Computed values

compound & case & method & length of the Si–B bond to the leaving group [Å] & imaginary frequency magnitude [cm⁻¹] \\
\hline
the first transition state in the aqueous oxidation of the Si-B bond of SiH2(OH)-BH3⁻ (a cluster model of boron-doped silicon) by H2SO5 & 3 further explicit waters, etchant at 1 mol/L, its parts already together, multistep oxidation; at this point: H transfer & B3LYP-D4/C-PCM & 2.001 & 478 \\